Simulation summary

## Ni3Au3Sn2 in R-3m
GGA-PBEsol results
DOS within ~0.2 eV of EF: 0.463 states/eV per atom

## SnGe in P6₃mc, #186
r2SCAN meta-GGA results
atomic volume: 28.8 Å³/atom

## MgZnO₂ in R-3m, #166, uniaxial strain ε = +3% along [11-20]
DFT-LDA results
strain energy: 6.362 meV atom⁻¹
σ (uniaxial, tension positive): 7.227 GPa

## ZrGeSiO6 in P2
GGA-PBEsol results
remark: doubtful
mh* (harmonic average over directions): 2.598 m₀

## NiAuSn₈ in C222, #21, uniaxial strain ε = +3% along [001]
GGA-PBE results
first-shell Au bond distance (max.): 2.963 Å
⟨ε⊥⟩: -0.614 %

## GdGa2AlO6 in R3, -1.5% uniaxial strain along [0001]
GGA-PBEsol results
unit-cell edge length a: 5.158 Å
c: 13.35 Å
volumetric mass density: 6.799 g cm⁻³
mean distance to the closest neighbouring atom: 1.944 Å
smallest first-neighbour distance of gadolinium: 2.197 Å
first-shell Gd bond distance (max.): 2.484 Å

## PtPdSi₂ in Pmc2₁, #26
revTPSS results
DOS within ~0.2 eV of EF: 0.245 states/eV per atom

## SrTaNb2O6 in Amm2, -3% biaxial strain in the (100) plane
r2SCAN meta-GGA results
atomic volume: 12.3 Å³/atom